compound & case & theory & remark & quadrupole coupling C_Q of ¹¹⁵In [MHz] \\
\hline
amorphous InGaZnO4 & In atom (bonded to 6 O; 3.92 Å from the defect) at an O vacancy holding one H (charge +1; as H on metal; the missing O was bonded to 1 In and 2 Ga; nearest metals Ga at 1.9 Å, Ga at 2.1 Å, In at 2.3 Å, Zn at 2.8 Å and Zn at 3.1 Å) & LAK on r2SCAN geometries & such values missed their lab check, which had only other elements; a learned potential made the glass; includes a lasting rearrangement of the glass; the sign means little, as η is near 1 & -122 \\